Simulation summary

1. Rb2KTlF4 (P2/m): r2SCAN shifted to the HSE06 gap long-wavelength index of refraction 1.59, high-frequency dielectric constant 2.52, n at 589 nm 1.61, long-wavelength Δn 0.012, optical anisotropy Δn (589 nm) 0.016, V-number 36
2. TaMo3 (Cmmm): r2SCAN total DOS at the Fermi energy calculated with SOC 0.47 per eV per atom
3. L12-ordered CuAu3: r2SCAN reflectivity (450 nm) 43 %, reflectivity (550 nm) 58 %, reflectivity (633 nm) 75 %, reflectivity (650 nm) 78 %
4. TiFeCuAl (F-43m): r2SCAN unscreened intraband plasma energy 3.89 eV, energy of the lowest-lying plasmon 16.12 eV, solar energy absorption of an opaque layer 46 %, visible light transmittance of a 10 nm film 26 %, interband ε2 averaged over 800–2500 nm 29